Simulation summary

Formula  Symmetry  Functional  Relative energy vs. the Pban polymorph [meV per atom]
HfZrO4  I41/a  PET-OMAD-S (machine-learned potential)  -0.090